Simulation summary

[SOGGA] Al₃In₄As₇ (No. 44), Te atom occupying an As lattice site (Te_As) (next to 3 Al and 1 In), 1 out of 14: calculated energy separation between the highest filled and lowest empty states = 0.000 eV
[r2SCAN+rVV10] In₃PAs₂ (No. 6), Ge atom occupying a P lattice site (Ge_P) (site 1 of 2), 1 out of 4: calculated energy separation between the highest filled and lowest empty states = 0.000 eV
[DFT (PBEsol)] AgCd2InS4 (Cm): calculated energy separation between the highest filled and lowest empty states = 0.128 eV, calculated largest energy gap near the Fermi level = 0.228 eV
[DFT (PBEsol)] Ga₅In₂As₆Sb (No. 44), neutral As-site vacancy (V_As) (site 6 of 6), 28-atom host supercell: calculated energy separation between the highest filled and lowest empty states = 0.000 eV
[r2SCAN meta-GGA] Ru₃Te₈ (No. 148), neutral Ru antisite on the Te site (Ru_Te) (3-fold site), 33-atom host supercell: calculated energy separation between the highest filled and lowest empty states = 0.000 eV
[TASK] corundum-type indium oxide (No. 167), Rh atom occupying an In lattice site (Rh_In), 1 out of 12: calculated energy separation between the highest filled and lowest empty states = 1.269 eV
[LC-ωPBE] TlYSSe (No. 186), Br atom occupying a S lattice site (Br_S), 1 out of 8: calculated energy separation between the highest filled and lowest empty states = 4.160 eV, total magnetization of the cell = 1 μB, maximum local spin moment = 0.139 μB
[rVV10] In2Ga2S3Te (P3m1), neutral Ga-on-Te antisite, 32-atom cell (remark: doubtful: the moment doesn't fit the electron count, so bands are partly filled on this k-mesh): calculated energy separation between the highest filled and lowest empty states = 0.000 eV